{"formula": "interstitial F at the coincidence interface of tetragonal MoSi2(110) with Ti(0001)", "case": "solute coverage 1 atom per 0.71 nm², 4:9 coincidence cell, 0.1° rotation, Ti strained 2.8% and 2.5%", "xc": "DFT-r2SCAN", "remark": "not checked against measurements; an idealized interface, with no sites tried inside the Ti; the conductor would break within itself first", "free-surface segregation energy from an interstitial site in bulk MoSi2 (negative if bound) (solute on the Ti fracture surface) [eV]": -8.21}
{"formula": "interstitial N at the metastable form of the coincidence interface of tetragonal MoSi2(110) with O-terminated α-quartz SiO2(0001)", "case": "one solute atom per 1.59 nm², matched at 9:7 surface cells, rotated by 19°, SiO2 strained by 4.4% and 4%", "xc": "DFT-r2SCAN", "remark": "not checked against measurements; an idealized interface, with no sites tried inside the SiO2; the partner has distorted; the clean interface may be only metastable; may not be fully relaxed; the host has moments that may be an artifact; the conductor would break within itself first; the fracture surfaces are metastable; the bare oxygen-rich face may have a lower form", "free-surface segregation energy from an interstitial site in bulk MoSi2 (negative if bound) (solute on the MoSi2 fracture surface) [eV]": -3.85}
{"formula": "interfacial oxygen interstitial in coincidence-matched tetragonal MoSi₂(110)/3C-SiC(111) with the SiC slab terminated by Si", "case": "one solute atom per 0.71 nm², with SiC strained -2% and -2.3% to fit a 4:9 surface-cell match at 0.1° rotation", "xc": "DFT-r2SCAN", "remark": "not checked against measurements; an idealized interface, with no sites tried inside the SiC; includes a transfer of charge that parted faces wouldn't have", "free-surface segregation energy from an interstitial site in bulk MoSi2 (negative if bound) (solute on the SiC fracture surface) [eV]": -5.36}
{"formula": "oxygen interstitial at the coincident-site interface joining the tetragonal polymorph of MoSi₂(110) to the Ti-terminated TiN(111) face", "case": "one solute atom per 0.71 nm², with TiN strained 0.9% and 0.6% to fit a 4:9 surface-cell match at 0.1° rotation", "xc": "DFT-r2SCAN", "remark": "not checked against measurements; an idealized interface, with no sites tried inside the TiN; the conductor would break within itself first", "free-surface segregation energy from an interstitial site in bulk MoSi2 (negative if bound) (solute on the MoSi2 fracture surface) [eV]": -4.77}